When La4MnFe3Si4 in P-4m2, no. 115 is calculated with PBEsol, the cell volume per atom is 19.3 Å^3/atom. We ran PET-OMat-S (machine-learned potential) on AlN and found that its elastic constant C44 is 110.4 GPa, its νH is 0.233, its hardness (Vickers, empirical estimate) is 18.57 GPa, its polycrystalline longitudinal elastic wave velocity vl is 10.51 km/s, its polycrystalline transverse sound velocity is 6.199 km/s and its ΘD (elastic) is 930.0 K. In the lab, AlN (P63mc) shows a C44 of 124.6 GPa (single crystal, ultrasonic pulse-echo), a Poisson's ratio of 0.237 (ceramic, sintered, 4-6 um grains, 1-2% voids), a Knoop hardness of 1230 kgf/mm², or 12.06 GPa (hexagonal, load 1 kgf), a longitudinal speed of sound of 10.79 km/s (ceramic, average over several tests, plate impact tests), a transverse speed of sound of 6333 m/s (wurtzite) and a Debye temperature of 1150 K (298 K). We ran r2SCAN on Ta2Nb3MoC6 in P3m1, no. 156 ((11-20) biaxial strain, ε = -3%) and found that its D(E) averaged from about 0.4 eV below to about 0.4 eV above EF is 0.344 states/eV per atom. When wurtzite GaAs in P63mc, no. 186 ((10-10) biaxial strain, ε = -1%) is calculated with PBE, the lowest optical phonon frequency at Γ (imaginary shown as negative) is 52.78 cm⁻¹. When CuGaAl in F-43m, no. 216 is calculated with optB86b-vdW, the computed band gap is 0.00 eV. When ZrOTe in I-4m2, no. 119 is calculated with PBEsol, the cell volume per atom is 21.5 Å^3/atom. When a 2D sheet of CdBi2Te4 is calculated with PBEsol, the ionization potential (IP) is 5.23 eV. We ran PBEsol on SiGe3C4 in P-43m, no. 215 ((111) biaxial strain, ε = -3%) (remark: without LO-TO splitting) and found that its highest optical phonon frequency at Γ is 836 cm⁻¹. When MoO2 in Fm-3m (on the lattice of RhO2) is calculated with LAK, the net spin moment is 0.67 μB/atom. We ran PBE on SnWS2Se2 in P3m1, no. 156 (remark: doubtful: it includes the strain energy of another functional's geometry) and found that its E_f is -0.25 eV/atom. When GeBi2Ga2Te7 in P-3m1, no. 164 (same cell size and shape as GeBi2Sb2Te7) is calculated with rVV10, the average nearest-neighbor distance is 3.029 Å and the avg. NN distance at the Ga site (6 neighbors) is 3.055 Å. We ran PBE on WP in P-6m2, no. 187 (-2% uniaxial deformation along [11-20]) and found that its average lateral strain is 0.525 %. We ran LDA on Hg2SSe in R3m, no. 160 and found that its bulk modulus is 62 GPa. We ran GFN1-xTB (tight binding) on Ga7AlP8 in P3m1, no. 156 ((0001) biaxial strain, ε = -1%) and found that its cell volume per atom is 22.0 Å^3/atom. We ran HSE06@PBE on InAl2P3 in P3m1, no. 156 (ε = +2% along [1-100], all other strain components zero) and found that its computed band gap is 1.99 eV. We ran r2SCAN on Mg2CdZnO4 in P3m1, no. 156 (P3m1-ordered, unlike-pair fraction 40%) and found that its cell volume per atom is 12.9 Å^3/atom.